HSE06 predicts that Nb2MoO8 (P1) has a computed bandgap of 3.3 eV.
r2SCAN gives the (1 1 0) surface of La2Cu2Sn (P4/mbm, No. 127) a surface energy γ of 1.0 J/m2.
r2SCAN predicts that GeVO2 (R-3m, No. 166) has a net magnetic moment μ of 0.0 μB/atom.
r2SCAN predicts that Sc2Co5B4 (Pbam) has a formation energy from the elements of -0.4 eV atom⁻¹.
r2SCAN gives TiTa3 (Cmmm) a volume of 18 Å³ per atom.
r2SCAN predicts that YAsP4 (P2_1/m, No. 11) has a r2SCAN electronic dielectric constant of 12.08.
HSE06 gives CdSn2As2 (R-3m, No. 166) a computed bandgap of 0.0 eV.
a learned potential, on slabs that it relaxed and DFT didn't gives Bi3O2F5 (Pnma) an average surface energy of the equilibrium crystal shape from slabs relaxed with a machine-learned potential rather than DFT of 0.41 J/m2, a surface area share of the dominant form in the equilibrium morphology (slabs relaxed by ML potential, not DFT) of 32 %, a flatness of the equilibrium crystal shape from slabs relaxed with a machine-learning potential rather than DFT of 1.02, an elongation of the Wulff construction from slabs optimized with a machine learning interatomic potential but not with DFT of 1.492 and a sphericity Ψ of the Wulff construction from slabs optimized with a machine-learned interatomic potential and not with DFT of 0.88.
r2SCAN predicts that the (0 1 1) surface of La3Pt4In4 (Immm, No. 71) (remark: on (011), S next to La, H to Pt) has an EFS(H2S dissociation, adjacent fragments, r²SCAN) of -2.05 eV.
r2SCAN gives CuBe2GaS4 (I-42m, No. 121) a volume of 16 Å³ per atom.
r2SCAN+rVV10 gives C3AsN3F8 (C2/c, No. 15) a formation energy from the elements of -1.4 eV atom⁻¹.
DD-r2SCANH with spin-orbit coupling gives Ag2AlBSe4 (I-4, No. 82) a computed bandgap of 2.7 eV.
LDA predicts that Hf4Zr3N8 (C2/m, No. 12) has a net magnetic moment μ of 0.0 μB/atom.
DD-r2SCANH predicts that sinoite (Si2ON2) has an energy by which the lowest direct gap exceeds the band gap with the DD-r2SCANH functional of 0.00 eV.
HSE06 gives La4AgO7 (P-1) a formation energy from the elements of -2.9 eV atom⁻¹.
r2SCAN predicts that Li18Ta17ReO36 (Cm, No. 8) has a G-modulus of 112 GPa and a modulus of elasticity in tension of 276 GPa.